DFT results

When the N-vacancy pair (N_O–V_O) in beta-Ga2O3 (space group C2/m, No. 12) (charge 0, spin 1/2, on the O site with 3 Ga at a mean 1.91 Å and the O site with 4 Ga at a mean 2.01 Å, about Cs symmetry, nucleus: Ga with 3 O at 1.85 to 1.88 Å, with the most spin) is calculated with PBEsol on HSE06 geometries (remark: this charge is never the stable one; the isotropic part lacks core polarization), the ⁶⁹Ga isotropic hyperfine coupling is 2185 MHz and the dipolar hyperfine coupling T(⁶⁹Ga) (A∥ = A_iso + 2T) is 63.3 MHz.
We ran r²SCAN on HSE06 geometries on the vacancy-H pair (V_Ga–H_i) in wurtzite GaN (charge +1, spin 3/2, about Cs symmetry, nucleus: Ga with 4 N at 1.93 to 1.95 Å, 1.94 Å from the atom with the most spin) (remark: a state with opposed spins is lower; the ground state is unsure; the isotropic part lacks core polarization; in a test radical the isotropic part was over 25% off the all-electron value) and found that its ⁶⁹Ga isotropic hyperfine coupling is -34.4 MHz and its dipolar hyperfine coupling T(⁶⁹Ga) (A∥ = A_iso + 2T) is -0.15 MHz.
We ran PBEsol on HSE06 geometries on a Mn-for-Ga substitution in InGaZnO4 (space group P2/m, No. 10) (Ga and Zn ordered in rows, charge +2, spin 1, about Cs symmetry, nucleus: Ga with 5 O at 1.85 to 2.09 Å, 3.35 Å from the atom with the most spin, mean of 2 alike) (remark: the isotropic part lacks core polarization) and found that its ⁶⁹Ga isotropic hyperfine coupling is 8.62 MHz and its dipolar hyperfine coupling T(⁶⁹Ga) (A∥ = A_iso + 2T) is 0.49 MHz.